Relaxed structures from a DFT study of an adatom of Pt on free-standing monolayer GaS

They can include metastable forms and reference structures, such as a clean host or a free molecule. Learned potentials proposed many of the starting structures, and made any amorphous part.

A slab (Ga72PtS72, charge -1, net moment 1 μB), relaxed in HSE06:
145
Lattice="21.5908 0 0 -10.7954 18.6982 0 0 0 21" pbc="T T F"
S 8.917 17.606 7.838
S 10.788 2.081 7.926
S 14.398 2.081 7.918
S 8.996 5.197 7.929
S 12.597 5.198 7.916
S 16.199 5.191 7.925
S -3.596 8.311 7.928
S 3.588 8.3 7.936
S 7.194 8.31 7.924
S 10.797 8.316 7.918
S 14.396 8.316 7.926
S -5.402 11.437 7.932
S -1.813 11.428 7.941
S 1.783 11.418 7.932
S 5.382 11.418 7.915
S 8.998 11.436 7.931
S 12.589 11.44 7.935
S -0.026 14.545 7.934
S 3.574 14.535 7.919
S 7.176 14.525 7.924
S 5.364 17.65 7.916
S -1.828 17.664 7.941
S 1.775 17.658 7.912
S 0.018 2.114 7.966
S 7.181 2.086 7.96
S 18.016 2.081 7.972
S -1.789 5.176 8.006
S 1.803 5.159 8.043
S 5.394 5.183 7.96
S -0.004 8.296 7.953
S -7.211 14.569 8.009
S -3.624 14.561 7.961
S 10.807 14.568 8.014
S -8.988 17.675 7.993
S 3.576 2.058 8.138
S -5.455 17.693 8.089
Ga 10.698 18.679 8.912
Ga 10.778 0 8.99
Ga 14.371 -0.002 8.979
Ga 8.992 3.121 9.003
Ga 12.597 3.119 8.981
Ga 16.197 3.116 9.001
Ga 3.612 6.237 9.04
Ga 7.197 6.235 9.001
Ga 10.799 6.239 8.984
Ga 14.4 6.234 8.985
Ga 17.986 6.238 9.009
Ga -1.803 9.347 9.006
Ga 1.793 9.342 9.009
Ga 5.39 9.345 8.988
Ga -5.395 9.358 8.991
Ga 8.996 9.354 8.985
Ga 12.595 9.36 8.99
Ga -7.202 12.472 9.019
Ga -3.612 12.477 9.012
Ga -0.013 12.467 8.999
Ga 3.586 12.458 8.987
Ga 7.182 12.456 8.989
Ga 10.795 12.47 9.026
Ga -1.821 15.59 9.016
Ga 1.78 15.583 8.985
Ga 5.38 15.57 8.984
Ga 8.97 15.585 9.022
Ga 7.184 18.672 8.981
Ga 7.195 0.02 9.052
Ga -1.772 3.09 9.084
Ga 5.414 3.129 9.085
Ga 0.004 6.234 9.065
Ga -9.008 15.633 9.128
Ga -5.41 15.585 9.09
Ga 1.767 3.099 9.184
Ga -7.27 18.678 9.231
Ga 10.655 18.064 11.253
Ga 12.605 3.121 11.442
Ga 10.807 6.241 11.444
Ga 14.402 6.232 11.446
Ga 5.397 9.358 11.448
Ga 8.999 9.354 11.446
Ga 7.17 12.439 11.448
Ga 3.585 12.461 11.448
Ga 1.781 15.582 11.447
Ga 5.366 15.564 11.447
Ga 3.57 18.695 11.437
Ga 7.154 18.663 11.442
Ga 7.244 0.017 11.503
Ga 10.8 0 11.45
Ga 9.017 3.127 11.465
Ga 16.2 3.112 11.461
Ga 5.462 3.161 11.54
Ga 0.013 6.249 11.522
Ga -3.608 6.252 11.463
Ga 3.633 6.279 11.493
Ga 7.215 6.253 11.462
Ga -5.393 9.357 11.452
Ga -1.803 9.355 11.469
Ga 1.797 9.355 11.472
Ga 12.597 9.356 11.451
Ga -7.192 12.462 11.473
Ga -3.607 12.474 11.476
Ga -0.01 12.469 11.459
Ga 10.792 12.458 11.484
Ga 8.924 15.524 11.488
Ga -5.411 15.585 11.546
Ga -1.81 15.586 11.479
Ga -1.76 3.085 11.555
Ga 12.498 15.697 11.596
Ga 1.767 3.129 11.66
Ga -7.277 18.679 11.722
S 17.968 2.043 12.525
S 10.819 2.082 12.514
S 14.389 2.074 12.51
S -1.834 5.236 12.535
S 9.02 5.212 12.52
S 12.601 5.197 12.509
S 16.188 5.193 12.524
S -3.607 8.324 12.532
S 7.205 8.33 12.517
S 10.799 8.313 12.512
S 14.396 8.308 12.508
S 3.614 8.358 12.544
S -5.391 11.41 12.535
S -1.802 11.432 12.529
S 1.79 11.436 12.524
S 5.376 11.418 12.52
S 8.975 11.412 12.522
S 12.595 11.41 12.536
S -7.194 14.484 12.547
S -0.003 14.542 12.525
S 3.567 14.534 12.512
S 7.113 14.478 12.537
S 5.334 17.644 12.503
S 1.79 17.656 12.517
S 7.262 2.099 12.578
S 3.695 2.167 12.635
S 1.858 5.309 12.584
S 5.441 5.255 12.572
S -0.006 8.345 12.553
S -3.58 14.532 12.564
S 10.726 14.5 12.573
S 8.803 17.552 12.589
S -5.287 17.675 12.58
S -1.754 17.66 12.55
Pt 1.054 0.526 12.925
S -0.033 2.523 12.97
S -8.531 17.326 13.162

A slab (Ga72PtS72, charge -1, net moment 1 μB), relaxed in HSE06:
145
Lattice="21.5908 0 0 -10.7954 18.6982 0 0 0 21" pbc="T T F"
S -8.91 17.619 7.842
S 7.186 2.077 7.939
S 10.795 2.077 7.932
S 5.387 5.184 7.942
S 8.988 5.194 7.925
S 12.59 5.194 7.936
S -3.591 8.286 7.949
S 3.588 8.302 7.939
S 7.189 8.311 7.932
S 10.788 8.312 7.923
S 14.392 8.305 7.933
S -5.386 11.409 7.919
S -1.79 11.406 7.942
S 1.803 11.416 7.948
S 5.393 11.429 7.934
S 8.993 11.434 7.931
S 12.588 11.43 7.924
S -7.174 14.521 7.922
S -3.581 14.528 7.927
S 0.014 14.535 7.94
S -5.372 17.652 7.93
S -1.784 17.653 7.923
S 1.813 17.657 7.943
S -0.022 2.079 7.999
S 3.569 2.077 8.018
S 14.403 2.082 7.966
S 1.78 5.169 8.016
S 16.192 5.178 7.968
S -0.004 8.281 7.969
S 3.611 14.549 7.959
S 7.204 14.561 8.011
S 10.779 14.563 7.979
S 8.954 17.656 7.969
S 18.018 2.069 8.146
S -1.802 5.131 8.092
S 5.426 17.683 8.053
Ga -10.732 18.622 8.915
Ga 14.382 0.013 9.047
Ga 5.39 3.115 9.032
Ga 8.989 3.116 8.993
Ga 12.591 3.117 9.008
Ga 3.592 6.225 9.025
Ga 7.184 6.229 8.997
Ga 10.786 6.235 8.991
Ga 14.39 6.229 9.01
Ga -5.392 9.337 8.997
Ga -1.797 9.329 9.023
Ga 1.794 9.334 9.019
Ga 5.385 9.348 8.998
Ga 8.99 9.355 8.992
Ga 12.589 9.352 8.988
Ga -7.186 12.449 8.986
Ga -3.591 12.451 8.993
Ga 0.004 12.456 9.007
Ga 3.6 12.465 9.013
Ga 7.192 12.458 9.015
Ga 10.792 12.47 9.007
Ga -8.969 15.586 8.986
Ga -5.381 15.575 8.991
Ga -1.789 15.577 8.994
Ga 1.807 15.582 9.016
Ga -7.188 18.676 9.027
Ga -3.584 18.692 8.996
Ga 0.007 18.695 8.996
Ga 1.758 3.079 9.133
Ga 16.172 3.126 9.092
Ga 0.001 6.221 9.095
Ga 17.974 6.224 9.059
Ga 5.393 15.586 9.072
Ga 9.002 15.62 9.091
Ga -1.749 3.068 9.235
Ga 7.23 18.68 9.193
Ga 0.616 0.196 11.254
Ga 12.584 9.358 11.449
Ga -7.182 12.446 11.444
Ga -8.947 15.565 11.448
Ga 14.337 0.011 11.501
Ga 5.402 3.118 11.491
Ga 8.988 3.119 11.453
Ga 12.567 3.124 11.469
Ga 16.122 3.151 11.547
Ga 3.595 6.24 11.479
Ga 7.187 6.233 11.458
Ga 10.78 6.241 11.451
Ga 14.372 6.248 11.472
Ga 17.951 6.269 11.509
Ga -1.8 9.341 11.486
Ga 1.794 9.341 11.483
Ga -5.403 9.357 11.458
Ga 5.386 9.35 11.459
Ga 8.991 9.358 11.453
Ga 7.182 12.448 11.468
Ga -3.592 12.452 11.455
Ga 0 12.458 11.467
Ga 3.594 12.462 11.476
Ga 10.794 12.475 11.466
Ga -5.369 15.566 11.454
Ga -1.79 15.575 11.456
Ga 1.795 15.58 11.48
Ga 5.377 15.587 11.529
Ga -7.113 18.667 11.493
Ga -3.563 18.69 11.455
Ga -0.008 18.695 11.456
Ga 1.745 2.979 11.602
Ga 0 6.222 11.552
Ga 9 15.632 11.562
Ga -1.75 3.071 11.726
Ga 7.212 18.667 11.669
S 7.217 2.069 12.529
S 10.773 2.077 12.524
S 5.408 5.203 12.542
S 8.99 5.198 12.519
S 12.566 5.208 12.527
S 3.606 8.324 12.542
S 7.195 8.315 12.516
S 10.787 8.316 12.516
S 14.376 8.331 12.521
S -5.393 11.424 12.524
S -1.799 11.427 12.533
S 1.795 11.425 12.536
S 5.387 11.413 12.539
S 8.997 11.424 12.53
S 12.598 11.427 12.517
S -7.154 14.499 12.511
S -3.577 14.523 12.52
S -0.005 14.533 12.531
S 7.175 14.491 12.541
S 10.835 14.54 12.53
S -5.302 17.622 12.544
S -1.782 17.648 12.528
S 3.666 2.04 12.579
S 14.319 2.088 12.58
S 17.869 2.122 12.643
S 1.844 5.226 12.555
S 16.14 5.243 12.585
S -1.872 5.289 12.59
S -0.002 8.334 12.571
S -3.625 8.353 12.557
S 3.571 14.524 12.561
S -8.81 17.55 12.592
S 1.751 17.652 12.552
S 5.272 17.658 12.587
Pt 20.605 0.641 12.929
S 8.625 17.403 12.984
S 0.044 2.645 13.158

A slab (Ga72PtS72, charge -2), relaxed in HSE06:
145
Lattice="21.5908 0 0 -10.7954 18.6982 0 0 0 21" pbc="T T F"
S 8.926 17.608 7.836
S 0.019 2.145 7.884
S 7.184 2.078 7.933
S 10.791 2.079 7.89
S 14.399 2.079 7.878
S 18.018 2.078 7.941
S 5.402 5.177 7.934
S 9.001 5.198 7.903
S 12.6 5.203 7.884
S 16.201 5.196 7.888
S -3.587 8.311 7.897
S 0.008 8.287 7.926
S 3.599 8.291 7.915
S 7.203 8.309 7.905
S 10.806 8.326 7.901
S 14.4 8.324 7.902
S -5.394 11.436 7.931
S -1.802 11.419 7.918
S 1.795 11.407 7.908
S 5.395 11.413 7.901
S 9.007 11.439 7.927
S 12.606 11.457 7.946
S -0.013 14.533 7.901
S 3.584 14.525 7.892
S 7.188 14.527 7.915
S 5.363 17.643 7.882
S -1.823 17.655 7.905
S 1.777 17.65 7.873
S 1.815 5.146 8.032
S -1.786 5.182 7.97
S -7.166 14.55 7.952
S -3.612 14.552 7.951
S 10.805 14.571 7.987
S -9.011 17.684 8.017
S 3.581 2.045 8.126
S -5.453 17.672 8.084
Ga 12.6 3.119 8.943
Ga 3.579 18.692 8.94
Ga 7.195 0.005 9.026
Ga 21.472 0.053 8.956
Ga -1.754 3.086 9.041
Ga 8.993 3.115 8.971
Ga 16.202 3.116 8.961
Ga -3.598 6.238 8.975
Ga 0.011 6.223 9.039
Ga 3.621 6.225 9.022
Ga 7.2 6.231 8.977
Ga 10.804 6.246 8.957
Ga 14.405 6.241 8.954
Ga -1.793 9.339 8.981
Ga 1.803 9.331 8.986
Ga 5.398 9.34 8.97
Ga -5.383 9.357 8.974
Ga 9.004 9.361 8.972
Ga 12.605 9.377 8.979
Ga -7.181 12.498 9.048
Ga -3.599 12.471 9.006
Ga -0.003 12.457 8.973
Ga 3.596 12.452 8.965
Ga 7.193 12.464 8.981
Ga 10.804 12.499 9.022
Ga -1.808 15.581 8.989
Ga 1.788 15.574 8.951
Ga 5.391 15.566 8.962
Ga 8.997 15.595 9.036
Ga -0.017 18.691 8.951
Ga 7.189 18.663 8.956
Ga 5.414 3.118 9.063
Ga -8.947 15.584 9.132
Ga -5.409 15.564 9.109
Ga 1.753 3.069 9.162
Ga -7.281 18.655 9.229
Ga 10.64 18.048 11.261
Ga 9.021 3.122 11.432
Ga 12.608 3.122 11.403
Ga 16.199 3.116 11.418
Ga -3.598 6.244 11.427
Ga 7.219 6.248 11.438
Ga 10.814 6.25 11.417
Ga 14.406 6.241 11.414
Ga -1.789 9.339 11.445
Ga 1.806 9.337 11.449
Ga 5.401 9.346 11.431
Ga -5.376 9.354 11.432
Ga 9.006 9.361 11.431
Ga 12.61 9.381 11.439
Ga 7.175 12.444 11.441
Ga 0.002 12.456 11.434
Ga 3.592 12.451 11.426
Ga 1.785 15.573 11.412
Ga 5.36 15.56 11.426
Ga 0.006 18.692 11.411
Ga 3.564 18.692 11.397
Ga 7.134 18.663 11.415
Ga -1.743 3.057 11.515
Ga 5.468 3.148 11.516
Ga 0.023 6.221 11.496
Ga 3.636 6.252 11.474
Ga -7.161 12.548 11.514
Ga -3.592 12.465 11.47
Ga 10.808 12.493 11.482
Ga 8.91 15.538 11.508
Ga -1.794 15.574 11.45
Ga 12.084 16.03 11.476
Ga -3.541 18.696 11.475
Ga 1.751 3.039 11.648
Ga -5.441 15.532 11.577
Ga -7.245 18.642 11.72
S 7.278 2.09 12.547
S 10.827 2.079 12.475
S 14.388 2.074 12.468
S 17.957 2.052 12.483
S -1.832 5.22 12.495
S 9.029 5.208 12.489
S 12.607 5.197 12.474
S 16.189 5.194 12.486
S 1.862 5.263 12.542
S -3.591 8.306 12.506
S 0.008 8.321 12.527
S 3.618 8.337 12.523
S 7.212 8.322 12.497
S 10.809 8.315 12.49
S 14.405 8.308 12.486
S -5.363 11.383 12.519
S -1.777 11.411 12.508
S 1.8 11.419 12.498
S 5.377 11.404 12.501
S 8.98 11.412 12.506
S 12.608 11.426 12.521
S -3.532 14.521 12.544
S 0.017 14.53 12.496
S 3.56 14.525 12.486
S 7.076 14.472 12.539
S 5.307 17.643 12.477
S -1.734 17.652 12.52
S 1.789 17.652 12.478
S 3.719 2.151 12.615
S 5.453 5.245 12.551
S 10.685 14.499 12.601
S 8.755 17.579 12.584
S -5.249 17.657 12.566
S -7.116 14.471 12.652
Pt 1.07 0.555 12.94
S -0.063 2.523 12.985
S -8.489 17.347 13.164

A slab (Ga72PtS72, charge -2), relaxed in HSE06:
145
Lattice="21.5908 0 0 -10.7954 18.6982 0 0 0 21" pbc="T T F"
S 8.923 17.608 7.843
S 0.015 2.145 7.894
S 7.182 2.077 7.941
S 10.79 2.078 7.897
S 14.397 2.079 7.886
S 5.4 5.176 7.943
S 8.999 5.198 7.91
S 12.598 5.203 7.891
S 16.198 5.196 7.897
S -3.59 8.312 7.906
S 0.006 8.286 7.937
S 3.597 8.289 7.925
S 7.201 8.308 7.913
S 10.805 8.326 7.908
S 14.398 8.324 7.91
S -5.396 11.437 7.939
S -1.803 11.418 7.928
S 1.793 11.406 7.917
S 5.393 11.412 7.909
S 9.006 11.439 7.933
S -0.014 14.531 7.909
S 3.583 14.525 7.9
S 7.186 14.527 7.922
S 1.776 17.65 7.882
S 5.362 17.643 7.892
S -1.823 17.654 7.913
S 18.015 2.078 7.95
S 1.812 5.144 8.045
S -1.789 5.182 7.98
S 12.606 11.457 7.952
S -7.169 14.551 7.959
S -3.612 14.55 7.959
S 10.804 14.572 7.993
S -9.013 17.687 8.025
S 3.579 2.047 8.134
S -5.45 17.671 8.085
Ga 3.577 18.692 8.948
Ga 7.194 0.004 9.032
Ga 21.468 0.054 8.965
Ga 8.992 3.115 8.978
Ga 12.598 3.119 8.951
Ga 16.199 3.116 8.97
Ga -3.601 6.239 8.985
Ga 3.619 6.223 9.032
Ga 7.198 6.231 8.985
Ga 10.802 6.246 8.965
Ga 14.402 6.242 8.962
Ga -1.795 9.338 8.991
Ga 1.801 9.33 8.996
Ga 5.396 9.339 8.979
Ga -5.386 9.358 8.982
Ga 9.002 9.361 8.979
Ga 12.603 9.377 8.987
Ga -3.601 12.47 9.014
Ga -0.004 12.456 8.982
Ga 3.594 12.451 8.973
Ga 7.191 12.464 8.987
Ga 10.803 12.499 9.028
Ga -1.809 15.58 8.997
Ga 1.786 15.574 8.96
Ga 5.389 15.566 8.97
Ga 8.994 15.596 9.043
Ga -0.018 18.691 8.959
Ga 7.187 18.662 8.965
Ga -1.758 3.087 9.052
Ga 5.413 3.118 9.071
Ga 0.008 6.222 9.051
Ga -7.183 12.498 9.055
Ga -8.95 15.586 9.138
Ga -5.41 15.565 9.114
Ga 1.749 3.067 9.176
Ga -7.277 18.655 9.229
Ga 10.635 18.05 11.271
Ga 9.021 3.122 11.439
Ga 12.606 3.122 11.411
Ga 16.195 3.116 11.427
Ga -3.602 6.245 11.437
Ga 7.217 6.247 11.447
Ga 10.812 6.25 11.424
Ga 14.403 6.241 11.423
Ga 5.398 9.344 11.439
Ga -5.378 9.355 11.44
Ga 9.004 9.361 11.438
Ga 12.608 9.381 11.446
Ga 7.173 12.443 11.448
Ga 0.001 12.455 11.443
Ga 3.59 12.45 11.435
Ga 1.785 15.573 11.42
Ga 5.359 15.56 11.434
Ga 0.007 18.692 11.419
Ga 3.563 18.692 11.406
Ga 7.132 18.664 11.425
Ga -1.75 3.06 11.527
Ga 5.469 3.147 11.524
Ga 0.021 6.218 11.507
Ga 3.632 6.248 11.485
Ga -1.79 9.337 11.455
Ga 1.804 9.335 11.459
Ga -7.163 12.55 11.521
Ga -3.592 12.463 11.478
Ga 10.806 12.494 11.488
Ga 8.908 15.538 11.515
Ga -1.793 15.572 11.458
Ga 12.079 16.034 11.48
Ga -3.539 18.695 11.481
Ga -5.441 15.531 11.582
Ga 1.743 3.022 11.663
Ga -7.229 18.643 11.718
S 10.826 2.078 12.483
S 14.385 2.074 12.477
S 17.951 2.053 12.493
S -1.838 5.222 12.506
S 9.028 5.208 12.496
S 12.604 5.197 12.482
S 16.185 5.194 12.495
S -3.594 8.307 12.515
S 0.006 8.319 12.537
S 3.616 8.334 12.532
S 7.21 8.322 12.505
S 10.807 8.316 12.497
S 14.402 8.308 12.494
S -5.365 11.385 12.527
S -1.777 11.41 12.517
S 1.799 11.418 12.508
S 5.376 11.404 12.509
S 8.979 11.413 12.512
S 12.606 11.427 12.527
S 0.016 14.529 12.505
S 3.559 14.525 12.494
S 7.075 14.472 12.546
S 5.306 17.642 12.486
S -1.733 17.651 12.527
S 1.788 17.651 12.487
S 3.723 2.145 12.625
S 7.279 2.088 12.554
S 5.452 5.244 12.56
S 1.86 5.255 12.552
S -3.532 14.52 12.551
S 10.685 14.5 12.606
S 8.752 17.579 12.596
S -5.245 17.654 12.574
S -7.118 14.475 12.656
Pt 1.07 0.575 12.935
S -0.079 2.531 13.007
S -8.49 17.363 13.157

A slab (Ga72PtS72, charge +2), relaxed in rev-vdW-DF2:
145
Lattice="21.6599 0 0 -10.83 18.7581 0 0 0 21" pbc="T T F"
S -0.026 2.115 7.749
S -8.962 17.678 7.732
S 3.617 2.071 7.78
S 7.224 2.074 7.79
S 10.829 2.079 7.797
S 14.437 2.11 7.772
S 18.044 2.144 7.781
S -1.812 5.242 7.792
S 1.793 5.207 7.792
S 5.409 5.197 7.78
S 9.022 5.201 7.78
S 12.631 5.215 7.781
S 16.233 5.257 7.771
S 3.596 8.316 7.786
S 7.217 8.321 7.786
S 10.835 8.329 7.783
S -3.611 8.37 7.795
S 0.002 8.354 7.797
S 14.43 8.37 7.787
S 5.399 11.436 7.786
S 9.047 11.441 7.788
S -5.415 11.486 7.808
S -1.792 11.48 7.813
S 1.822 11.474 7.825
S 12.62 11.489 7.823
S -7.22 14.591 7.824
S -3.591 14.594 7.815
S 0.03 14.595 7.829
S -5.38 17.704 7.794
S -1.777 17.712 7.811
S 1.817 17.703 7.816
S 9.036 17.691 7.839
S 3.65 14.596 7.859
S 7.247 14.573 7.93
S 10.79 14.612 7.913
S 5.473 17.697 7.866
Ga 0.082 0.01 8.715
Ga 14.464 0.016 8.767
Ga 18.098 0.075 8.828
Ga 1.806 3.117 8.827
Ga 7.243 0 8.893
Ga 10.832 0.011 8.9
Ga 5.425 3.125 8.878
Ga 9.015 3.131 8.883
Ga 12.611 3.149 8.875
Ga -1.806 3.182 8.885
Ga 16.219 3.195 8.856
Ga 3.613 6.239 8.881
Ga 7.216 6.237 8.876
Ga -3.623 6.297 8.88
Ga 0.001 6.28 8.884
Ga 10.818 6.251 8.875
Ga 14.417 6.293 8.871
Ga 5.404 9.34 8.879
Ga 9.027 9.347 8.88
Ga -5.422 9.403 8.892
Ga -1.801 9.396 8.898
Ga 1.813 9.377 8.897
Ga 12.62 9.389 8.891
Ga 7.223 12.397 8.884
Ga -7.219 12.504 8.915
Ga -3.602 12.51 8.908
Ga 0.011 12.504 8.918
Ga 3.63 12.483 8.927
Ga 10.814 12.483 8.939
Ga -9.006 15.63 8.917
Ga -5.397 15.626 8.904
Ga -1.788 15.63 8.912
Ga 1.823 15.616 8.928
Ga -7.18 18.746 8.864
Ga 5.431 15.603 8.974
Ga 9.016 15.649 9.025
Ga 0.278 0.003 11.156
Ga 14.159 0.203 11.217
Ga 18.166 0.319 11.269
Ga 1.861 3.101 11.295
Ga 5.427 3.123 11.341
Ga 9.006 3.133 11.346
Ga 12.577 3.172 11.343
Ga 16.154 3.261 11.312
Ga 3.598 6.21 11.343
Ga 7.21 6.226 11.338
Ga 10.813 6.243 11.337
Ga -3.639 6.322 11.342
Ga 0.001 6.285 11.343
Ga 14.402 6.316 11.331
Ga 5.381 9.29 11.342
Ga 9.034 9.31 11.344
Ga 7.204 12.244 11.322
Ga -7.142 18.745 11.331
Ga 7.249 0.001 11.354
Ga 10.809 0.023 11.369
Ga -1.84 3.267 11.353
Ga -5.428 9.412 11.354
Ga -1.801 9.398 11.361
Ga 1.811 9.373 11.36
Ga 12.616 9.388 11.354
Ga -7.222 12.505 11.375
Ga -3.601 12.509 11.37
Ga 0.014 12.507 11.379
Ga 3.631 12.474 11.395
Ga 10.809 12.465 11.403
Ga 5.512 15.486 11.43
Ga -9.011 15.621 11.38
Ga -5.395 15.623 11.365
Ga -1.783 15.627 11.373
Ga 1.84 15.621 11.387
Ga 8.937 15.481 11.513
S 3.611 2.063 12.434
S 7.218 2.079 12.448
S 1.77 5.147 12.425
S 5.405 5.187 12.442
S 9.017 5.202 12.442
S 12.63 5.223 12.442
S 16.198 5.292 12.439
S 7.211 8.295 12.434
S 10.836 8.303 12.449
S 14.423 8.37 12.448
S -0.106 2.146 12.531
S 10.819 2.099 12.457
S 14.43 2.11 12.459
S 17.953 2.298 12.465
S -1.827 5.305 12.454
S 0.006 8.347 12.455
S 3.582 8.272 12.453
S -3.623 8.377 12.451
S 5.384 11.343 12.474
S 9.034 11.365 12.48
S -5.414 11.481 12.465
S -1.795 11.473 12.466
S 1.816 11.457 12.469
S 12.631 11.463 12.474
S 7.189 14.261 12.462
S -7.214 14.595 12.468
S -3.592 14.595 12.465
S 0.031 14.602 12.474
S 3.642 14.596 12.51
S 10.836 14.586 12.517
S -8.958 17.727 12.466
S -5.376 17.713 12.455
S -1.779 17.717 12.47
S 1.858 17.739 12.479
S 6.177 17.505 12.679
Pt 20.157 0.208 12.783
S 8.247 17.093 13.268

A slab (Ga72PtS72, charge +1, net moment 1 μB), relaxed in rev-vdW-DF2:
145
Lattice="21.6599 0 0 -10.83 18.7581 0 0 0 21" pbc="T T F"
S -0.003 2.097 7.726
S 3.618 2.075 7.741
S 7.222 2.08 7.737
S 10.829 2.08 7.737
S 14.432 2.075 7.74
S 18.053 2.097 7.726
S -1.805 5.233 7.721
S 1.808 5.225 7.725
S 5.418 5.207 7.73
S 9.025 5.205 7.731
S 12.632 5.208 7.73
S 16.241 5.225 7.724
S 3.612 8.341 7.73
S 7.221 8.333 7.736
S 10.829 8.334 7.736
S 14.438 8.342 7.729
S -3.612 8.352 7.73
S 0.003 8.352 7.73
S -5.422 11.474 7.745
S -1.805 11.473 7.74
S 1.812 11.473 7.746
S 5.419 11.467 7.746
S 9.025 11.458 7.745
S 12.631 11.468 7.746
S -3.613 14.593 7.747
S 0.004 14.593 7.747
S -9.011 17.7 7.743
S -1.804 17.714 7.743
S 5.403 17.7 7.745
S -7.231 14.592 7.764
S 3.622 14.592 7.765
S -5.413 17.712 7.75
S 1.805 17.712 7.751
S 9.026 17.703 7.821
S 7.255 14.606 7.858
S 10.796 14.606 7.857
Ga 0.034 0.012 8.781
Ga 7.226 0 8.836
Ga 10.825 0 8.836
Ga 18.019 0.013 8.783
Ga 1.817 3.141 8.781
Ga 5.429 3.131 8.828
Ga 9.025 3.127 8.829
Ga 12.622 3.131 8.828
Ga 16.232 3.142 8.782
Ga -1.805 3.16 8.797
Ga 7.225 6.25 8.825
Ga -3.616 6.276 8.816
Ga 0.005 6.276 8.817
Ga 3.624 6.263 8.82
Ga 10.826 6.25 8.825
Ga 14.426 6.264 8.819
Ga -5.422 9.388 8.827
Ga -1.805 9.391 8.827
Ga 1.812 9.387 8.828
Ga 5.418 9.375 8.829
Ga 9.025 9.369 8.833
Ga 12.631 9.376 8.828
Ga -3.611 12.509 8.837
Ga 0.001 12.509 8.838
Ga 3.616 12.501 8.849
Ga 14.434 12.501 8.849
Ga -5.413 15.627 8.846
Ga -1.805 15.632 8.839
Ga 1.804 15.627 8.847
Ga -7.207 18.752 8.84
Ga 3.598 18.753 8.841
Ga 7.225 12.47 8.862
Ga 10.825 12.47 8.862
Ga -9.016 15.626 8.877
Ga 5.406 15.626 8.878
Ga 9.025 15.652 8.997
Ga 0.185 0.077 11.233
Ga 17.869 0.079 11.234
Ga 1.888 3.18 11.242
Ga 16.162 3.183 11.243
Ga -1.806 3.256 11.248
Ga 7.23 0 11.296
Ga 10.822 0 11.297
Ga 5.434 3.132 11.29
Ga 9.025 3.126 11.29
Ga 12.616 3.132 11.289
Ga 7.225 6.244 11.286
Ga 10.825 6.245 11.286
Ga -3.622 6.292 11.277
Ga 0.012 6.291 11.277
Ga 3.626 6.262 11.282
Ga 14.423 6.264 11.281
Ga -5.422 9.389 11.288
Ga -1.805 9.392 11.288
Ga 1.812 9.388 11.288
Ga 5.41 9.356 11.29
Ga 9.025 9.353 11.296
Ga 12.639 9.357 11.29
Ga 7.207 12.421 11.314
Ga 10.842 12.424 11.314
Ga -3.609 12.507 11.298
Ga 0 12.507 11.298
Ga 3.612 12.495 11.311
Ga 14.438 12.496 11.31
Ga -9.013 15.612 11.334
Ga -5.408 15.624 11.307
Ga -1.805 15.631 11.299
Ga 1.799 15.624 11.307
Ga 5.404 15.611 11.335
Ga -7.19 18.75 11.305
Ga 3.582 18.751 11.305
Ga 9.023 15.566 11.482
S 3.61 2.088 12.383
S 7.222 2.083 12.389
S 10.828 2.084 12.389
S 14.441 2.089 12.382
S -0.023 2.204 12.433
S 18.07 2.205 12.431
S 1.807 5.22 12.374
S 5.415 5.208 12.382
S 9.025 5.204 12.383
S 12.634 5.209 12.381
S 16.241 5.223 12.374
S -1.806 5.285 12.385
S 3.603 8.326 12.386
S 7.216 8.318 12.384
S 10.834 8.318 12.384
S 14.446 8.328 12.386
S -3.616 8.355 12.381
S 0.006 8.354 12.381
S 5.394 11.418 12.409
S 9.025 11.418 12.416
S 12.655 11.42 12.408
S -5.412 11.463 12.392
S -1.805 11.466 12.389
S 1.802 11.462 12.392
S 7.161 14.483 12.424
S 10.888 14.487 12.424
S -7.206 14.583 12.413
S -3.605 14.588 12.396
S -0.004 14.588 12.396
S 3.597 14.583 12.413
S -9.004 17.721 12.431
S -5.402 17.715 12.399
S -1.804 17.716 12.394
S 1.794 17.715 12.399
S 5.398 17.721 12.431
Pt 19.859 0.401 12.666
S 9.017 17.075 13.279
